Formula, Space group, Case, Method, Remark, Result
CaLa₂Mg, No. 99, -, PBEsol, -, ρ × λ (directional average) 15.23 10⁻¹⁶ Ω m²; basal-plane resistivity scaling figure of merit (ρ0λ) 12.99 10⁻¹⁶ Ω m²; ρλ along the c-axis 23.27 10⁻¹⁶ Ω m²; Poisson's ratio νH in the Hill approximation 0.239; polycrystalline longitudinal sound velocity 3.284 km s⁻¹; vt (polycrystal) 1.924 km s⁻¹
TiRuIrAl, No. 216, -, LDA, -, frequency of the lowest Γ-point optical mode (negative values denote imaginary frequencies) 217.4 cm-1
CaLaIr, No. 156, lattice fixed to that of SrLaIr, HSE06, -, frequency of the lowest Γ-point optical mode (negative values denote imaginary frequencies) 79.94 cm-1
Mg₃Ir₂RhSi₃, No. 189, -, r²SCAN, doubtful, "phonon-limited in-plane resistivity ρab at room temperature 35.35 μΩ cm; ρc (phonon-limited, 300 K) 69.18 μΩ cm; total EPC strength λ 3.264; electronic mean free path at room temperature 5.721 nm"
HgBe₇S₅Se₃, No. 156, -, r²SCAN, -, electron effective mass 0.90 m₀
Co₈Sn, No. 139, -, AM05, doubtful: it includes the strain energy of another functional's geometry, formation energy 0.04 eV atom⁻¹
Sc4HfZrCo6, I4/mmm, -, r²SCAN, without LO-TO splitting, highest phonon wavenumber at q = 0 (without LO–TO splitting) 292 cm-1
Zr₃IrCu₂Zn₃, No. 189, -, PBEsol, -, density of states N(E) averaged over approximately EF ± 0.2 eV 0.684 states/eV per atom; arithmetic mean of the Voigt and Reuss shear moduli 59.59 GPa; polycrystalline Young's modulus (Hill) 156.9 GPa; elastic constant C11 246.0 GPa; elastic constant C12 97.18 GPa; elastic constant C13 115.2 GPa
SrCu2In2, I4/mmm, -, r2SCAN+rVV10, -, theoretical bandgap energy 0.00 eV
NbW, P4/nmm, -, MS1, -, density of states N(E) averaged over approximately EF ± 0.2 eV 0.563 states/eV per atom; average vF 7.666 10⁵ m/s
Al₄TeSe₂S, No. 6, -, rVV10, -, ω_max(Γ) of the simulation cell 441.5 cm-1
HfTaSi₂O₇, No. 5, -, AM05, -, density of states N(E) averaged over approximately EF ± 0.4 eV 0.256 states/eV per atom
WMn₂Pt, No. 123, +1.6% axial strain along [110] at fixed cross-section, LDA, -, net magnetization 0.38 μB/atom
La4C4SO3, Cm, -, MACE-MPA-0+D3(BJ) (machine-learned potential), -, B0 75 GPa
Cd₃Zn₂Se₃STe, No. 8, "ε_[010] = -1%, uniaxial", CHGNet 0.3.0+D3(BJ) (machine-learned potential), -, mean atomic volume 26.2 Å^3/atom
Fe₂RuGa₃, No. 123, -, r²SCAN, doubtful: it relaxed to a cell whose proportions differ from the given one's by over 8%, mean atomic volume 13.0 Å^3/atom